{"compound": "Pt₂Fe₂Zr₄SbAs₃", "space_group": "C2", "system": "-1.5% (100) biaxial strain", "method": "GLLB-SC", "computed band gap E_g [eV]": 1.57}
{"compound": "AlCuF₄", "space_group": "P-43m", "system": "at 4 GPa", "method": "GW (G₀W₀@LDA)", "computed band gap E_g [eV]": 4.09}
{"compound": "C₄H₉NO₄Se", "space_group": "Pc", "method": "PET-OMat-S+D3(BJ) (machine-learned potential)", "atomic volume [Å^3/atom]": 9.7}
{"compound": "Sn3GeSi2", "space_group": "C2221", "method": "GFN1-xTB (tight binding)", "longitudinal acoustic velocity (polycrystalline average) [km/s]": 4.199, "transverse acoustic velocity v_T in polycrystalline form [km/s]": 2.057, "θ_D^el [K]": 227.1}